Computed values

DFT-r2SCAN gives interstitial H near the interface of HfO2 on In-terminated InP(001) (1.5 Å into the InP from interface 2, the lower cation-terminated (001) face of InP against HfO2, bonded to 1 P at charge +1, bonded to 1 P at charge -1) (remark: one site in one model; one charge is only metastable; the same calculation in HSE06 missed its lab check) a Fermi level position above the InP VBM where the stable charge state changes between +1 and -1 of 1.43 eV.